Simulation summary

With DFT (r2SCAN), we obtain for ordered Mg0.5Zn0.5O (P4/nmm) (at 4.5 GPa) a ΔV/V_0 of -2.327 %.
With DFT (r2SCAN), we obtain for Rb2PdF5 (P4/mmm) (at 2.5 GPa) a ΔV/V_0 of -8.924 %.
With HSE06+D3, we obtain for C2H6Zn (P21/c) (at 2 GPa) a ΔV/V_0 of -15.11 %.
With DFT (r2SCAN), we obtain for ordered LiCl0.5Br0.5 (P-4m2) (at 2 GPa) a ΔV/V_0 of -7.023 %.